Computed values

ordered W₀.₅Mo₀.₅N in P-3m1; DFT-PBEsol (remark: without LO-TO splitting); highest optical phonon frequency at Γ 635 1/cm
AlB2-type HfB₂ in P6/mmm, ε = +1.6% along [0001], all other strain components zero; DFT (r2SCAN); wavenumber of the lowest-lying optical phonon at the Brillouin zone centre (negative if imaginary) 434.0 1/cm
cubic Cu₂Te; DFT-PBE; ΔH_f 0.09 eV atom⁻¹ [experiment: Cu2Te (phase not stated): formation enthalpy = -10 kcal/mol (298 K)]
HfWCN in P4/mmm, constrained to the TiHfCN lattice; LDA (VWN); DOS near E_F (about ±0.2 eV) 0.483 states/eV per atom; ⟨v_F⟩ 6.529 10⁵ m/s
ε-InSe, under biaxial strain of -1% in the (0001) plane; PBE+D3(BJ); ε_⊥ (normal to the (0001) plane) 0.745 %
Pr₂O₃ in P-3m1, uniaxial strain ∥ [0001]: +0.5%; WC; DOS near E_F (about ±0.2 eV) 1.900 states/eV per atom; spin polarisation in the vicinity of the Fermi level 100 %; highest spin magnetic moment among all atomic sites 1.907 Bohr magnetons
Ge5Si3 in P3m1; PBE0; calculated minimum direct band gap 1.518 eV
Ti₂CoP₂Cl₂ in Cm; DFT-PBEsol; average of the 5 shortest interatomic distances from the Co site 2.217 Å